First-principles data

compound & symmetry & case & functional & remark & result \\
\hline
a-Al2O3 slab with 7.2 surface OH per nm² & - & reaction O-H* + MoO2Br2 → O-MoO2Br* + HBr at a full inhibitor layer of bis(dimethylamino)dimethylsilane (bound by SiMe2(NMe2)2 + H* → SiC4H12N* + C2H7N; 1.8 per nm²), 1.11 nm² cell & r2SCAN+rVV10 & an unconfirmed saddle; one patch of a glass that a learned potential made; the slab has a lower form & Bader charge of the reacting O atom at the transition state -1.30 e; Bader charge of the reacting H atom at the transition state 0.20 e; Bader charge of the reacting Mo atom at the transition state 2.55 e; Bader charge of the reacting Br atom at the transition state -0.19 e \\
antiparallel-stacked heterobilayer of SnSe2 atop GaSe with the stacking sequence AbbA BaC & - & sites lettered from the bottom, anions in capitals, strained to a common lattice & rev-vdW-DF2 with spin-orbit coupling & not checked against measurements & valence band maximum relative to the vacuum above (at 0.21 of the way from Γ to K) -5.896 eV; share of the valence band maximum on layer 1 from the bottom 78 %; share of the valence band maximum on layer 2 from the bottom 22 %; conduction band minimum relative to the vacuum above (at M) -5.449 eV; share of the conduction band minimum on layer 1 from the bottom 4 %; share of the conduction band minimum on layer 2 from the bottom 96 % \\
single hydrogen atom at an oxygen vacancy site in amorphous In-Ga-Zn oxide, cation ratio In:Ga:Zn = 5:1:6 & - & mean over 4 sites with 2 In + 2 Zn around the site & HSE & a learned potential made the glass; not checked against measurements; leaves out levels buried in the valence band; some of its traps are shallow in r2SCAN, and may ionise in a larger cell & filled Kohn-Sham defect level relative to the conduction band minimum (charge -1) -0.60 eV \\
manganese substituted for titanium at the coherent interface between C54-phase TiSi2(001) and oxygen-terminated alpha-quartz SiO2(0001) & - & one solute atom per 0.59 nm², matched at 1:1 surface cells, rotated by 0.1°, SiO2 strained by -2.9% and -3.4%, with a the shortest axis and c the longest & RPBE & not checked against measurements; an idealized interface, with no sites tried inside the SiO2 & segregation energy from a substitutional site in bulk TiSi2 (negative if bound) (most stable site) -0.38 eV \\
Cu(111) (clean surface) & - & ordered monolayer of the carboxylic acid C19H38O2 (R-COOH → RCOO* + ½ H2, R = octadecyl), 3.64 molecules per nm², 1 per cell & rev-vdW-DF2 & this kind of calculation missed its lab check; such tilts were far too large & tilt of the tails from the surface normal 52 degrees \\
4H-SiC & - & N substitutional on C paired with the H interstitial, 4H polytype, charge 0, on the C site with 4 Si at 1.89 Å, atom: N with 4 Si at 1.84 to 1.93 Å, part of the defect & HSE06 ΔSCF on r2SCAN geometries & such values missed their lab check & core-level N 1s binding-energy shift (relative to N on C's site at charge +1) -0.83 eV \\
amorphous multicomponent oxide with In, Ga and Zn cations in a mole ratio of 1:1:4 & - & Zn atom (bonded to 4 O at 1.93 to 2.12 Å), defect-free, quenched sample 2 & r2SCAN with semicore states & such values missed their lab check; a learned potential made the glass; the sign means little, as η is near 1 & quadrupole coupling C_Q of ⁶⁷Zn 20.5 MHz \\
gas-phase dissociation Sn(OH)(acac)⁻ → Sn(OH) + acac⁻ & - & acac: acetylacetonato & ωB97M-V//ωB97X-D3(BJ) & not checked against measurements & dissociation energy at 0 K 1.75 eV \\
LuPd2Si2 & I4/mmm & r2SCAN structure & HSE06 + Boltzmann transport with a constant mean free path & the same calculation in r2SCAN missed its lab check & ordinary weak-field Hall coefficient at 295 K (negative if electron-like) (field along a) 1.38 ×10⁻¹⁰ m³/C; ordinary weak-field Hall coefficient at 295 K (negative if electron-like) (field along c) -0.987 ×10⁻¹⁰ m³/C; ordinary weak-field Hall coefficient at 295 K (negative if electron-like) (averaged over directions) 0.588 ×10⁻¹⁰ m³/C \\
α-quartz SiO2 & - & C substitutional on O paired with a C substitutional on O, charge -1, C1 symmetry, local vibrational mode: the 2nd highest of 2, shared by the defect's C and C, in a phonon gap & r²SCAN & - & angle of the motion from the c axis (for the other of the defect's two C) 33 degrees \\
In-Zn-O in the amorphous phase (In:Zn at. ratio 1:3) & - & Zn atom (bonded to 4 O; 3.79 Å from the defect) at interstitial H (charge -1; as a hydroxyl; nearest metals Zn at 2.2 Å, Zn at 2.3 Å, In at 2.5 Å, In at 2.6 Å and In at 2.6 Å) & r²SCAN & such values missed their lab check; a learned potential made the glass; it may ionize in a larger cell; metals trap two of the electrons, and in HSE06 such forms are almost never as stable as charge +1; includes a lasting rearrangement of the glass & quadrupole coupling C_Q of ⁶⁷Zn 22.2 MHz; field-gradient asymmetry η 0.23 \\
aqueous reaction HOOCCOOH + Sn(OH)3(OIn(OH)2(H2O)) → In(OH)2(OC(O)(C(O)(OH)))(H2O) + Sn(OH)4 & - & undissociated molecules at 1 mol/L in pure water, no explicit solvent & LC-ωPBE-D3(BJ)/SMD//B3LYP-D4 & checked against only a few measurements & Gibbs energy of reaction at 25 °C -41.8 kJ/mol \\
electron-induced dipolar dissociation of gaseous TaF3(NH2) into F⁻ and TaF2(NH2)⁺ & - & - & PBE0-D3(BJ)//ωB97X-D3(BJ) & not checked against measurements & thermochemical threshold energy at 0 K 9.58 eV \\
amorphous multicomponent oxide with In, Ga and Zn cations in a mole ratio of 2:3:1 & - & O atom (bonded to 3 Ga; 2.77 Å from the defect) at an O vacancy (charge 0; the missing O was bonded to 1 In and 2 Ga; nearest metals Ga at 1.5 Å, Ga at 1.5 Å, In at 2.3 Å, Ga at 2.7 Å and Ga at 3.5 Å) & HSE06 on r2SCAN geometries & such values missed their lab check; a learned potential made the glass & quadrupole coupling C_Q of ¹⁷O 5.47 MHz \\
V-substituted 2H-MoS2 (P63/mmc, 2% of Mo replaced, N_V = 3.7×10²⁰ cm⁻³) & - & bulk layered crystal, periodic array of neutral dopants, at the undoped r2SCAN+rVV10 lattice, no spin-orbit coupling & r2SCAN on r2SCAN+rVV10 geometries & not checked against measurements & band velocity relative to the undoped band's (corrected for the array's band folding, at the Fermi surface) 0.97; spectral weight kept by the unfolded band (at the Fermi surface) 87 %; share of the band on V (at the Fermi surface) 6.3 %; share of the band on the replaced atom before doping (at the Fermi surface) 1.4 % \\
Mo/N-terminated β-Mo2N(001) with adsorbed CH2C(CH)NH2 & - & - & r2SCAN+rVV10//rev-vdW-DF2 & the same calculation in rev-vdW-DF2 missed its lab check; the program warned about an electronic state & formation energy (against CH4(g), NH3(g) and H2(g)) 1.64 eV \\
monoclinic HfO2 & P21/c & interstitial Mo, charge -3, spin 1/2, about C1 symmetry, nucleus: O with 3 Hf at 2.01 to 2.14 Å, 3.1 Å from the atom with the most spin & HSE & this charge is never the stable one & isotropic ¹⁷O hyperfine coupling a -19.0 MHz; axial ¹⁷O hyperfine coupling b (A∥ = a + 2b) -5.45 MHz; quadrupole coupling eQVzz/h of ¹⁷O 1.13 MHz; field-gradient asymmetry η 0.83; net spin on the atom (in its Voronoi cell) 0.054 electrons; net s spin on the atom (in its PAW sphere) 0.002 electrons \\
fluorine incorporated in place of oxygen in an amorphous Ga-Zn-O network (Ga-to-Zn ratio of 1 to 5) & - & at an O site originally bonded to Zn at 1.88 Å, Zn at 1.90 Å, Ga at 1.98 Å & r²SCAN & a learned potential made the glass; not checked against measurements; one site in one model & reaction energy of filling the O vacancy (negative if favourable) (from ½F2, charge 0 when empty and +1 when filled, Fermi level at the conduction band minimum) -4.40 eV; reaction energy of filling the O vacancy (negative if favourable) (from ½F2, charge +2 when empty and +1 when filled, Fermi level at the conduction band minimum) -4.58 eV \\
monolayer SnS2 on a polar monolayer of α-In2Se3-type Ga2S3 & - & 1×1 on 1×1 cells, the polar layer strained to fit, as the polar layer's dipole switches from away from SnS2 to toward it & HSE06 on r2SCAN+rVV10 geometries & not checked against measurements & change in the valence band offset (SnS2's edge minus the polar layer's) -1.601 eV; change in the conduction band offset (SnS2's edge minus the polar layer's) -1.729 eV; change in the mean electrostatic potential at SnS2's atoms relative to the polar layer's 1.576 V \\
an isolated pair of neutral Ca and Pd atoms & - & lowest electronic state found, head-on collision, by centre-of-mass energy & scalar-relativistic Hartree-Fock & not checked against measurements & distance of closest approach (at 3000 eV) 0.4008 Å \\
Pt(CH2) adsorbed on the Pt(111) surface & - & - & RPBE//rev-vdW-DF2 & the same calculation in rev-vdW-DF2 missed its lab check & formation energy (against Pt(s), CH4(g) and H2(g)) 1.90 eV \\
gaseous RhCp(C2H4)2 & - & name: (cyclopentadienyl)bis(ethylene)rhodium & ωB97M-V without VV10//ωB97X-D3(BJ) & not checked against measurements & mean static electronic polarizability 20.2 Å³ \\
O-precovered Ru(0001) (0.25 ML, hcp hollows, 2×2 overlayer) & - & reaction ZnEt2 → ZnEt* + Et* (dissociative adsorption), 1.01 nm² cell & r2SCAN+rVV10 & not checked against measurements; crowded by its periodic images & adsorption energy before reaction (negative if bound) -1.51 eV \\
solid Zn2(C5Me5)2 & - & molecular crystal, space group P-1, 2 formula units per primitive cell & rev-vdW-DF2 & - & density 1.439 g/cm³ \\